Crystal	Symmetry	Method	Result
CuCr3O8	C2/m	r²SCAN+U	shortest Cr–O distance 1.61 Å; shortest Cu–O distance 1.98 Å
rhombohedral Gd2Fe17	R-3m	r2SCAN meta-GGA	electric field gradient Vzz at Gd 6.15 ×10²¹ V/m²; electric field gradient asymmetry η at the gadolinium nucleus 0.00; magnitude of CQ(Gd) 189 MHz; highest NQR transition frequency for Gd 94.4 MHz
ZrCr2CP	Cmcm	r2SCAN meta-GGA	compression modulus 189 GPa
Zr6SiAs2	P-62m	r2SCAN meta-GGA	reflectivity at 450 nm 38 %; reflectivity at 550 nm 62 %; reflectivity at 633 nm 64 %; reflectivity at 650 nm 63 %
V9Cr3B8	P2/m	r2SCAN meta-GGA	distance between nearest boron atoms 1.79 Å; shortest V–B distance 2.23 Å; shortest Cr–B distance 2.26 Å
Mg4Pd4Pt5	I4/m	r2SCAN meta-GGA	real part of the dielectric constant at a wavelength of 633 nm -10; imaginary permittivity ε″ at 633 nm 23
KCaBe2(BO3)2F	P-31c	r2SCAN meta-GGA	mn* parallel to the (001) plane 0.69 m₀; electron effective mass along the c axis 0.45 m₀
C5H11MnNO6	Cc	r²SCAN+U+rVV10	electron band mass 11.00 m₀